Calculated properties

Mn5Ga(111) in Cmmm by r2SCAN meta-GGA -> vacuum work function 3.81 eV
hexagonal close-packed thulium(10-12) by r²SCAN+rVV10 -> vacuum work function 3.10 eV [lab value: Tm (hcp, P63/mmc): work function 3.12 eV (thermionic)]
ZrPdSb(013) in Pnma by DFT (PBEsol) -> vacuum work function 4.02 eV
ReOs3 in Pm-3m, (221) surface by r2SCAN meta-GGA -> vacuum work function 4.82 eV